Calculated properties

When a metal with a share of the trapped electrons at an O vacancy holding one H (charge -1; with two electrons trapped on metals) in melt-quenched amorphous InGaZnO4 (quench rate 3 K/ps) is calculated with LAK ΔSCF on r2SCAN geometries (remark: not checked against measurements; a learned potential made the glass; most sites may ionize in a larger cell; some sites include a lasting rearrangement of the glass; most sites are probably less stable than at charge +1), the Ga 2p ΔBE spread (1σ over the 14 selected sites that are Ga) is 0.22 eV.

When an ordered substitutional alloy with Sb occupying 1/16 of the Si sites in Si (space group Fd-3m, no. 227) (charge-neutral Si15Sb cell with F-43m symmetry, sheared on the (111) plane in the [11-2] direction, remaining stresses relaxed to zero) is calculated with r²SCAN, the interatomic distance of the Si-Si neighbours stretched most by the load at 17.5% strain in shear is 2.398 angstrom, the interatomic distance of the Si-Si neighbours stretched most by the load at 21% strain in shear is 2.407 angstrom, the interatomic distance of the Si-Si neighbours stretched most by the load at 24.5% strain in shear is 2.418 angstrom, the interatomic distance of the Si-Si neighbours stretched most by the load at 28% strain in shear is 2.428 angstrom, the interatomic distance of the Si-Si neighbours stretched most by the load at 31.5% strain in shear is 2.437 angstrom and the interatomic distance of the Si-Si neighbours stretched most by the load at 35% strain in shear is 2.450 angstrom.

We ran ωB97M-V//ωB97X-D3(BJ) on the gas-phase dissociative electron attachment e⁻ + Si(NH2)(NMe2) → Si(NMe2)⁻ + NH2 (remark: not checked against measurements; a ground state's spin is unsure) and found that its thermochemical threshold E_th(0 K) is 4.22 eV.

When Mg2Ir5GeB2 (space group P4/mbm) (r2SCAN structure) is calculated with LAK + Boltzmann transport with a constant mean free path (remark: the same calculation in r2SCAN missed its lab check; so anisotropic that a polycrystal's value can lie far from the mean), the apparent carrier concentration from the magnitude of the mean Hall coefficient at 295 K is 2.82 ×10²² cm⁻³ and the μ_H/λ at 295 K (mean free path λ in nm) is 0.827 cm2/V·s.